DFT results

RuCl₄* → RuCl₃* + Cl* on Ru(0001) already carrying 23.6 × 10¹⁴ B adatoms/cm², 1.02 nm² surface supercell by harmonic transition-state theory on RPBE//rev-vdW-DF2 (remark: the layer has a lower arrangement that the search missed; the barrier may be far too high, as the path may not begin at the reactant's lowest pose; the layer rearranges into a higher form than its reference, and a lower one may exist; the search may have missed a lower arrangement of the layer; may be too fast, as any rise to the separated fragments isn't counted) → log10 of the reactive sticking coefficient at 300 °C 0.0
reaction Rh(acac)(cod)* → Rh(cyclo[CH2CH2CHCHCH2CHCHCH])(acac)* + H* on Rh(111) precovered with 11.4 Al per nm², 1.57 nm² cell, acac: acetylacetonate, cod: 1,5-cyclooctadiene by harmonic transition-state theory on r2SCAN+rVV10//rev-vdW-DF2 (remark: the same calculation in rev-vdW-DF2 missed its lab check on clean surfaces' barriers; the layer has a lower arrangement that the search missed; the search may have missed a lower arrangement of the layer; the slab's lower magnetic state isn't used; may be too fast, as any rise to the separated fragments isn't counted) → log10 of the reactive sticking coefficient at 300 °C 0.0